| formula | symmetry | case | functional | remark | result |
|---|---|---|---|---|---|
| a single Os adatom on Rh(100) | - | - | transition-state theory on PBEsol with r2SCAN+rVV10's prefactor | the same calculation in r2SCAN+rVV10 missed its lab check on barriers; the prefactor is assumed, and may be tenfold off | rate per path of exchange with a surface atom (25 °C) 1.9 s⁻¹; rate per path of exchange with a surface atom (100 °C) 510 s⁻¹; rate per path of exchange with a surface atom (250 °C) 310000 s⁻¹; rate per path of exchange with a surface atom (400 °C) 1.1e+07 s⁻¹ |
| (10-10)-cut slab of B4 (wurtzite, P63mc) ZnO with 6 cationic layers and vacuum on both sides | - | 2×1 cell, bare, 1 In on Zn sites and 1 N on O sites per 34 Å² cell, dopants in the second cation layer | r2SCAN+rVV10 | not checked against measurements | mean effective coordination number of In 4.0; mean bond length of In 2.089 Å; mean Bader charge of In 1.72 e; mean number of cations bound to N 4; mean bond length of N 1.970 Å; mean Bader charge of N -1.50 e |
| beta-Si3N4 | P63/m | B on Si's site next to O on N's site, on the N site with 3 Si neighbours at a mean 1.73 Å, net spin 0 μB at charge 0 and 1 μB at charge -1 | HISS | one charge is never the lowest (negative U); from an extrapolated curve; such values missed their lab check | relaxation energy (charge -1, from the geometry of charge 0) 0.98 eV; Huang Rhys factor (charge -1, from the geometry of charge 0) 12 |
| ZrC | Fm-3m | Mg migration by the interstitial mechanism | RPBE on r2SCAN geometries | not checked against measurements | migration barrier (in all three dimensions) 1.40 eV; solution energy at the highest saddle (against bulk Mg) 8.28 eV |
| non-crystalline Ga-Zn oxide of metal composition Ga:Zn = 2:1 | - | O atom (bonded to 2 Ga and 1 Zn; 2.83 Å from the defect) at interstitial H (charge -1; as H on metal; nearest metals Ga at 1.6 Å, Ga at 2.5 Å, Ga at 2.9 Å, Ga at 3.0 Å and Ga at 3.2 Å) | LAK on r2SCAN geometries | such values missed their lab check; a learned potential made the glass; usually not the lowest form at this charge | quadrupole coupling C_Q of ¹⁷O 5.70 MHz |
| reaction Ru(cymene)(tmm)* → Ru(cyclo[C(C(CH3)2)CHCHC(CH3)CHCH])(tmm)* + H* on Ru(0001) precovered with 5.0 O per nm² | - | 1.59 nm² cell, cymene: p-cymene, tmm: trimethylenemethane | r2SCAN+rVV10//rev-vdW-DF2 | the same calculation in rev-vdW-DF2 missed its lab check on clean surfaces' barriers | activation barrier from the adsorbed reactant 0.52 eV; energy of the transition state less that on the clean surface, both relative to the gas 0.73 eV |
| pre-reaction complex of the gas-phase ligand exchange WBr5 + SiH(CH3)3 → WHBr4 + SiBr(CH3)3 | - | spin multiplicity 2 | ωB97X-D3(BJ) | - | W-Br distance (bond that the reaction breaks) 2.45 Å; W-Br Mayer bond order (bond that the reaction breaks) 1.08; Si-H distance (bond that the reaction breaks) 1.53 Å; Si-H Mayer bond order (bond that the reaction breaks) 0.54; W-H distance (bond that the reaction forms) 1.90 Å; W-H Mayer bond order (bond that the reaction forms) 0.30 |
| polar orthorhombic HfO$_2$ | Pca2$_1$, #29 | $\mathrm{C_{O}}$–$\mathrm{C_{O}}$, charge 0, at a 4-fold site of O, C1 symmetry, local vibrational mode: the highest of 2, mainly a stretch of C-C | DFT-r2SCAN | its lab check passed, but had no case like this | isotope shift of the harmonic wavenumber (¹³C in place of ¹²C at both of the defect's C) -53.7 cm-1 |
| α-cristobalite SiO$_2$(101) slab bearing 4.9 single silanols (≡Si-OH) per square nanometer of surface | - | band of the Si-O stretch of O bonded to Hf and Si (mixed with the Hf-O stretch of O bonded to Hf and Si; one mode per cell) at the reacting site after the step O-HfCl3* + H2 → O-HfHCl2* + HCl (earlier: HfCl4 binds at O-H and loses Cl as HCl), cell area 1.6 nm² | r2SCAN+rVV10 | the product may have lower forms | mean length of the stretching bonds 1.617 Å; Cartesian force constant between the bond's two atoms (along the bond) 24.3 eV/Å²; share of the named motion in the band 54 % |
| hafnon (HfSiO$_4$) | - | $\mathrm{F_{O}}$–$\mathrm{La_{Hf}}$, charge state 0 | DFT-r2SCAN | such values missed their lab check | initial-state O 1s binding-energy shift from the perfect crystal (one atom 2.3 Å from the defect's centre) -0.16 eV; initial-state O 1s binding-energy shift from the perfect crystal (mean over 2 atoms 2.5 Å from the defect's centre) -0.32 eV; initial-state O 1s binding-energy shift from the perfect crystal (mean over 2 atoms 2.6 Å from the defect's centre) -0.49 eV; initial-state Si 2p binding-energy shift from the perfect crystal (one atom 2.8 Å from the defect's centre) 0.84 eV; initial-state O 1s binding-energy shift from the perfect crystal (mean over 2 atoms 3.3 Å from the defect's centre) 0.21 eV; initial-state O 1s binding-energy shift from the perfect crystal (one atom 3.4 Å from the defect's centre, the lower in value of 2 sorts there) -0.40 eV |
| (Nd, Al) co-substituted perovskite BaTiO$_3$ (6 Nd on Ba sites and 6 Al on Ti sites per 8 formula units) | - | one quasi-random cell, stress-free, space group Ama2, pseudocubic axes a ≤ b ≤ c | r2SCAN+rVV10 | this method missed its lab check | soft-mode frequency along a 173 cm-1; soft-mode frequency along b 173 cm-1; soft-mode frequency along c 173 cm-1; soft-mode share of the ionic permittivity along a 0.37; soft-mode share of the ionic permittivity along b 0.21; soft-mode share of the ionic permittivity along c 0.21 |
| clean TiN(100) | - | surface Ti atom (bonded to 5 N, and to O of the adsorbate; 0.2 Å above the adsorbate-free surface's top heavy atom) beside the adsorbed product of the step MeOH → OMe* + H* (MeOH dissociates at a bond to H), adsorbed at an areal density of 0.86/nm² | RPBE ΔSCF on r2SCAN+rVV10 geometries | its lab check passed, but had no case like this; the program warned about the relaxation's electronic state; its calibration, in a metal, may not carry over; the product may have lower forms | core-level Ti 2p3/2 binding energy (from the Fermi level, calibrated to one measured line) 455.52 eV |
| monoclinic ZrO$_2$ | - | $\mathrm{Ga_{Zr}}$–$\mathrm{Sc_{Zr}}$, charge -1, spin 1/2, about C1 symmetry, nucleus: Zr with 7 O at 2.05 to 2.28 Å, 2.28 Å from the atom with the most spin | r2SCAN on HSE06 geometries | this charge is never the stable one | quadrupole coupling eQVzz/h of ⁹¹Zr -36.8 MHz; net spin on the atom (in its Voronoi cell) -0.014 electrons |
| reaction SiO* → O* + Si* on Si-terminated Mo3Si(110) precovered with 17.7 Si per nm² | - | surface cell area 1.35 nm² | optB88-vdW//rev-vdW-DF2 | not checked against measurements; the surface itself rearranges; the search may have missed a lower arrangement of the layer | reaction energy (each species adsorbed separately) -0.19 eV |
| otherwise H-covered GaN(0001) | - | reaction SiH2Cl2(g) + NH2* → NH(SiH2Cl)* + HCl(g) (exchange with a surface group; the molecule's Si atom gives one of its own H atoms to the leaving group, and takes the surface's) at a surface Ga atom, H on three top atoms in four, a neighbouring Ga bears H, 1.05 nm² cell | r2SCAN+rVV10 | other bonds change too; the saddle covers only a later part of the step; the surface rearranged as it relaxed | lower bound on the transition state's imaginary frequency 172 cm-1 |
| Al-substituted GaP (F-43m, 3.12% Al occupancy on the Ga site, 7.7×10²⁰ cm⁻³) | - | periodic dopants in charge state q = 0, undoped lattice parameters from r2SCAN, w/o SOC | LAK on r2SCAN geometries | not checked against measurements | band velocity relative to the undoped band's (corrected for the array's band folding, conduction band, at the level that one electron per dopant would reach) 1; spectral weight kept by the unfolded band (conduction band, at the level that one electron per dopant would reach) 99 %; share of the band on Al (conduction band, at the level that one electron per dopant would reach) 1.2 %; share of the band on the replaced atom before doping (conduction band, at the level that one electron per dopant would reach) 1.9 % |